Calculated properties

According to r2SCAN+rVV10, Rb$_3$LaHo$_2$Se$_6$ (C2/m, monoclinic) has an E$_f$ of -2.05 eV atom⁻¹. At the r2SCAN+U level, CuNi$_2$(PO$_4$)$_2$ (P2$_1$/c, monoclinic) shows a m$_e$* (12° from a*) of 3.7 m_e, an electron effective mass along b of 6.5 m_e and an electron effective mass at 12° from the c axis of 30 m_e. At the r2SCAN meta-GGA level, K$_3$NS$_2$O$_6$·H$_2$O (P-1, triclinic) shows a valence-band separation E$_{v1}$ − E$_{v2}$ of 0.01 eV. At the r2SCAN+rVV10 level, NbTe4 (P4/ncc) (remark: metallic, and in good metals electrons carry most of the heat) shows a bulk modulus divided by modulus of rigidity of 1.64, a v$_l$ of 3.36 km s⁻¹, a shear sound velocity of 1.95 km s⁻¹, a mean sound speed of 2.16 km s⁻¹, a Debye temperature of 208 K and a theoretical minimum κ$_L$ of 0.42 W/m·K.